DFT results

Calculations on GaAl4BAs6 (space group Cm) with r2SCAN yield a mean distance from the As site to its first shell of neighbours of 2.387 Å.
With HSE06, we obtain for HgAs2S4 (space group C2/m) (remark: doubtful: the result may have an error that comes from the set-up or the analysis) a mean distance from the As site to its first shell of neighbours of 2.625 Å.
Calculations on As4O2S2TeSe (space group Cm) with r2SCAN+D3(BJ) yield a mean distance from the As site to its first shell of neighbours of 2.034 Å.